Simulation summary

BaCaNi (P2_1/m, monoclinic); DFT (PBEsol); energy of formation: -0.06 eV/atom
NiV2S4 (C2/m, monoclinic), (010) surface, 7.9 Å thick layer; DFT-LDA; density of states within about 0.2 eV of the Fermi level: 0.760 states/eV per atom
Ba8AuN2 (C2/m), Sr substituting for Ba (6-fold site), 4.17% Sr; AM05; density of states within about 0.4 eV of the Fermi level: 0.575 states/eV per atom
Y8CN3 (R-3m), neutral C vacancy, 48-atom cell; DFT (r2SCAN); mean outward shift of the defect site's first shell of neighbours: 0.067 Å; largest shift of a host atom: 0.069 Å
Hg5S2Se3 (Cm, monoclinic); PET-MAD-S 1.6 (machine-learned potential); energy of formation: -0.24 eV/atom
Ti6RhCu (Fmmm, orthorhombic), Ag-on-Cu substitution (AgCu), sublattice concentration 1/4; DFT (r2SCAN); density of states within about 0.4 eV of the Fermi level: 0.996 states/eV per atom
hexagonal LaH3O3 (P6_3/m, hexagonal), (0001) surface, 5.7 Å thick layer; hybrid DFT (HSE06); calculated band gap: 5.44 eV
Sr4PdAu3Zn4 (Pm); DFT (PBEsol); volume: 22.5 Å³/atom
Sc2FePt (P4/mmm, tetragonal), (110) surface, 4.5 Å thick layer; mBEEF (remark: doubtful: it includes the strain energy of another functional's geometry); surface energy: 1.74 J/m2
Ba2Pt2Al (R-3m, rhombohedral), (11-20) surface, 4.4 Å thick layer; DFT (r2SCAN); calculated band gap: 0.00 eV
Ti4Fe3Pd (P4/mmm, tetragonal), Mn-on-Fe substitution (MnFe) (site 1 of 3), sublattice concentration 1/12; DFT (PBEsol); density of states within about 0.4 eV of the Fermi level: 0.867 states/eV per atom; spin polarisation near the Fermi level: 7.27 %; net spin moment of the cell: 0.896 μB; largest spin moment on one atom: 0.403 μB
Ag2HgGeS3Se (Cm, monoclinic), (010) surface, 15.9 Å thick layer; DFT (PBEsol); electron affinity: 5.22 eV